Calculated properties

According to r2SCAN meta-GGA, an In atom (bonded to 6 O; 2.63 Å from the defect) at interstitial H (charge +1; as a hydroxyl; nearest metals Ga at 2.4 Å, In at 2.6 Å, In at 2.8 Å, Zn at 2.9 Å and Ga at 3.1 Å) in amorphous InGaZnO4 cooled from the melt at 270 K/ps (remark: such values missed their lab check, which had only other elements; a learned potential made the glass) has a ¹¹⁵In C_Q of 235 MHz and an EFG asymmetry parameter η of 0.52.